Simulation summary

formula, space group, system, measured, method, result
AlInSc, -, "(11-20)-oriented slab, t ≈ 14 Å, outermost Al atoms replaced with Mg", -, hybrid DFT (HSE06), calculated band gap 0.00 eV
AgSr3, R-3c, -, -, DFT (r2SCAN), lattice constant a 7.713 Å; lattice constant c 22.16 Å; density 3.235 g/cm³; mean distance to the nearest neighbour 3.168 Å; mean distance from Ag to its 6 nearest neighbours 3.168 Å
diindium trioxide (In2O3), R-3, "(11-20) face, thickness t = 8.3 Å", In2O3 (Ia-3): ionisation energy 8.15 eV, DFT (PBEsol), ionization energy 6.71 eV
LaMgY(100) surface, I4mm, thickness t = 3.7 Å, -, DFT (r2SCAN), mean distance to the nearest neighbour 3.340 Å; distance between the film's outermost nuclei 2.282 Å; shortest distance between two atoms 3.207 Å